With optB88-vdW//rev-vdW-DF2, we obtain for the CH3C(O)2CHC(CH3)O* + O* → CH3C(O)2CHC(CH2)O* + OH* step on the (10-15) surface of Ru (remark: the same calculation in rev-vdW-DF2 missed its lab check) an activation barrier from reactants adsorbed at infinite separation of 1.26 eV.